A Be_Si-F_i pair in 4H-silicon carbide (4H polytype, charge 0, Cs symmetry, atom: the defect's Be, with 1 F and 2 C as neighbours) was studied in DFT (r2SCAN), where its Einstein frequency along the stiffest axis (all other atoms fixed) equals 808 cm⁻¹, its Einstein wavenumber along the intermediate principal axis (all other atoms fixed) equals 769 cm⁻¹ and its single-atom vibrational frequency in the softest direction with all other atoms frozen equals 371 cm⁻¹.